[r²SCAN] MnS₂, As_S in a sheet, 1 in 24 (remark: doubtful: the moment doesn't fit the electron count, so bands are partly filled on this k-mesh): total magnetization of the cell = 35.17 μ_B, largest local magnetic moment (spin contribution) = 3.179 μ_B